L12 Co₃Nb, -3% (001) biaxial strain, out-of-plane dimension fixed by PET-OMAD-S (machine-learned potential) => energy relative to the unstrained cell 36.74 meV/atom, mean in-plane stress, positive in tension -19.50 GPa
hexagonal MoTaS₄ (space group P6̄m2) by PBE+D3(BJ) (remark: without LO-TO splitting) => highest zone-center phonon 448 cm⁻¹
monoclinic ordered Ga₀.₅Al₀.₅As₀.₇₅Sb₀.₂₅ (space group Pm) by GFN1-xTB (tight binding) => shear modulus (Hill average) 25.42 GPa, Young's modulus (Hill average) 66.94 GPa, Poisson's ratio (Hill average) 0.317, Vickers hardness (empirical estimate) 3.838 GPa, longitudinal speed of sound in a polycrystal 4.493 km/s, transverse speed of sound in a polycrystal 2.326 km/s
tetragonal Zn₂PdTi (space group P4/mmm) by PBE (remark: doubtful: it includes the strain energy of another functional's geometry) => formation energy -0.31 eV per atom